Simulation summary

Formula & Symmetry & Theory & Formation energy per atom [eV per atom] \\
\hline
ZrHfO4 & Pmn21, no. 31 & SevenNet-l3i5 (machine-learned potential) & -3.41 \\
Ti2ZnMgO6 & C2/c, no. 15 & SevenNet-l3i5 (machine-learned potential) & -2.61 \\
NbW3GeSi7 & I4mm, no. 107 & PBE & -0.32 \\
TiSi3O8 & P3m1 & SevenNet-l3i5 (machine-learned potential) & -2.83 \\